Task: estimate the r2SCAN ΔSCF on r2SCAN+rVV10 geometries result for an F atom (in C4F5; bonded to C; one of 4 alike) of reacted hexafluorobutadiene (split into C4F5 (on Hf and O) and F (on Hf)) on fluorinated monoclinic HfO2(001), with 7.6 bridging F per nm² (coverage 0.95 per nm²) (remark: not checked against measurements; one of several forms of this termination; the surface is metastable, as it has a lower form; other products may be lower).
Answer: ΔE_B(F 1s) relative to gas-phase C4F6, F bonded to C at 1.31 Å -0.84 eV, initial-state part of the F 1s shift (relative to F bonded to C in gaseous C4F6, F-C 1.31 Å) 0.22 eV and final-state (screening) part of the F 1s shift (relative to F bonded to C in gaseous C4F6, F-C 1.31 Å) -1.06 eV